{"formula": "LaMn3Cr4O12", "sg": "Im-3", "xc": "DFT-HSE06", "calculated Eg (direct) [eV]": 3.44, "calculated density [g/cc]": 5.81}